Calculated properties

ordered PbSe0.8Te0.2 (110) surface in I4/mmm, 12.4 Å thick film | HSE06 | computed minimum direct band gap 1.289 eV
ordered Cd0.75Zn0.25S0.75Te0.25 in Pm | HSEsol | computed VBM–CBM gap 1.68 eV
Sr5MgZn2 in Fmmm, La dopant on a Sr site (9-fold site), 1/20 substitution | r2SCAN | density of states within about 0.4 eV of the Fermi energy 1.074 states/eV per atom
Mg4CuGa (001) surface in C2/c, 7.2 Å thick film | r2SCAN+SOC | computed VBM–CBM gap 0.00 eV
Sr6As2PAt3 in C2/m | HSE06 | directionally averaged hole effective mass (harmonic mean) 0.611 m_e | energy of mixing ΔE_mix (reference states: Sr2PAt and Sr2AsAt, both in space group R-3m) 0.470 meV/atom
LaPdZnGe2 in I-4m2, Ga dopant on a Zn site, 1/5 substitution | PBEsol | density of states within about 0.4 eV of the Fermi energy 0.248 states/eV per atom
Hf2TaPt9 in P4/mmm, neutral Pt vacancy (site 2 of 4), 24-atom cell, from the pure elements | r2SCAN+SOC (remark: doubtful: it includes the strain energy of another functional's geometry) | E_f 1.89 eV
Sr2Ca2Mg (110) surface in I4/mmm, 5.9 Å thick film | r2SCAN | work function 2.62 eV
RbBrCl2 in P63/mmc, neutral Rb-site vacancy, periodic cell with 32 atoms | HSE06 | computed maximum gap around the Fermi energy 3.686 eV | computed HOMO-LUMO gap 0.000 eV | M_tot per cell 1 Bohr magnetons | largest local spin magnetic moment μ_spin 0.050 Bohr magnetons
Ta2CrFe in Fm-3m, Cu dopant on a Fe site, 1/8 substitution | PET-OMat-S (machine-learned potential) | substitution energy 1.06 eV
Hf2VGe2 in P4/mbm | PET-OMat-S (machine-learned potential) | C44 111.4 GPa | frequency of the highest optical mode at Γ in the computed cell 273.4 cm-1 | Hill-averaged Poisson ratio 0.253 | polycrystalline longitudinal sound velocity 4.968 km s⁻¹ | shear sound speed (polycrystalline) 2.857 km s⁻¹ | Debye temperature from elastic wave velocities 364.3 K
TaTi3Si4 in Cmc21 | PET-OMAD-S (machine-learned potential) | bulk elastic modulus 158 GPa
LuZn2 in Imma | r2SCAN | average volume per atom 18.5 A^3/atom
NiAu2In in I4/mmm, (100) surface, 6.1 Å film | HSE06 | computed VBM–CBM gap 0.00 eV
MgCr2O4 in I41/amd, Ni substituting for Cr, 1 in 8 | optB88-vdW (remark: doubtful: the moment doesn't fit the electron count, so bands are partly filled on this k-mesh) | M_tot per cell 1.472 Bohr magnetons | largest local spin magnetic moment μ_spin 2.585 Bohr magnetons
Cd5Zn2S4Se3 in R3m, neutral Se-site vacancy (site 3 of 3), periodic cell with 42 atoms | HSE06 | computed maximum gap around the Fermi energy 1.677 eV | computed HOMO-LUMO gap 1.677 eV